Task: estimate the DFT-r2SCAN result for a tantalum–magnesium defect pair (Ta_Hf–Mg_Hf) in monoclinic hafnium(IV) oxide [No. 14].
Answer: metastable transition level above valence band (0/-1) 0.16 eV

Task: estimate the DFT-r2SCAN result for a niobium–magnesium defect pair (Nb_Zr–Mg_Zr) in monoclinic zirconium(IV) oxide [No. 14] (remark: the host may rearrange around Mg_Zr–Nb_Zr(+1)).
Answer: metastable transition level above valence band (+1/0) 0.53 eV